DFT results

formula & symmetry & case & theory & remark & result \\
\hline
amorphous In-Ga-Zn oxide (In:Ga:Zn = 1:4:1) & - & O atom (neighbours Ga at 1.83 Å (which has 4 O), Ga at 1.86 Å (3 O), In at 2.21 Å (6 O); 2.3 Å from the defect) at an O vacancy (charge 0; the missing O was bonded to 3 Ga; nearest metals Ga at 1.6 Å, Ga at 1.7 Å, Ga at 2.4 Å, Ga at 2.8 Å and Ga at 3.2 Å), 1 eV broadening, energy scale calibrated to ZnO's measured peak & r2SCAN with a full core hole & not checked against measurements; a learned potential made the glass & peak cross-section of the O K-edge absorption (1st of 4 peaks) 0.98 Mb; peak cross-section of the O K-edge absorption (2nd of 4 peaks) 1.03 Mb; peak cross-section of the O K-edge absorption (3rd of 4 peaks) 0.61 Mb; peak cross-section of the O K-edge absorption (4th of 4 peaks) 0.44 Mb \\
hexagonal BN & - & Al substitutional on B complexed with a N vacancy, at the measured lattice, charge +1 & r2SCAN & the vacancy's electrons may be shared out unevenly & Bader charge of B (mean over 2 atoms 1.9 Å from the defect's centre) 1.46 e; Bader charge of N (mean over 2 atoms 2.1 Å from the defect's centre) -2.24 e; Bader charge of N (one atom 2.6 Å from the defect's centre, the lower in value of 2 sorts there) -2.29 e; Bader charge of N (mean over 2 atoms 2.6 Å from the defect's centre, the higher in value of 2 sorts there) -2.20 e; Bader charge of B (mean over 2 atoms 2.7 Å from the defect's centre) 2.23 e; Bader charge of B (one atom 2.9 Å from the defect's centre) 2.21 e \\
HfO₄Zr & Cmmm & Re substitutional on Zr & r2SCAN with HSE06 band edges & spin-orbit coupling matters here, and is left out; less sure for a partly filled d or f shell; the host's gap may be too narrow & transition level above valence band (0/-1) 4.19 eV; transition level below conduction band (0/-1) 1.11 eV; transition level above valence band (-1/-2) 4.63 eV; transition level below conduction band (-1/-2) 0.67 eV \\
substitutional P on the Si sublattice with added H, close to the interface of SiO₂ on Si(001) (model 3) & - & 7.7 Å into the Si from interface 1 & HISS & one site in one model; a metastable level in HSE06; the passivant doesn't stay bonded at the defect; its depth differs with its charge; the same calculation in HSE06 missed its lab check & transition level above valence band of Si (+2/+1) 0.62 eV \\
splitting of surface-bound Si₃H₈ into surface-bound SiH₃SiH₂ and SiH₃ on the Si-terminated (210) face of HfSi (b shortest, a longest) & - & - & r2SCAN+rVV10//rev-vdW-DF2 & the same calculation in rev-vdW-DF2 missed its lab check & energy of the transition state relative to the gas-phase reactant -2.55 eV \\
Si(110) with adsorbed H covering the rest of the surface & - & band of the Si-H stretch of SiH bonded to three Si (the higher in wavenumber of 2 such; one mode per cell) at the reacting site after the step H2O(g) → OH* + H* (at two bonded surface atoms (bare Si and bare Si)), 1.3 nm² cell & PBEsol & not checked against measurements; the product may have lower forms; rough, from few k-points & infrared intensity (per cell, summed over both in-plane directions) 72 km/mol \\
a-InGaO (In:Ga = 1:5) & - & O atom (bonded to 3 Ga; 3.57 Å from the defect) at an O vacancy (charge +2; the missing O was bonded to 3 Ga; nearest metals Ga at 1.4 Å, Ga at 2.2 Å, Ga at 2.4 Å, Ga at 3.4 Å and Ga at 3.5 Å) & HSE06 on r2SCAN geometries & such values missed their lab check; a learned potential made the glass; the structure isn't a minimum in HSE06; includes a lasting rearrangement of the glass & quadrupole coupling C_Q of ¹⁷O 6.07 MHz \\
O-deficient monoclinic Hf₀.₅Zr₀.₅O₂ (P21/c) with 1.56% of O sites vacant and uncompensated & - & clamped to the polar phase's (001) plane at +2% biaxial strain, in its own lowest orientation, one quasi-random Hf16Zr16O63 cell & r2SCAN & not checked against measurements & energy relative to the polar Pca21 film -81.1 meV per formula unit \\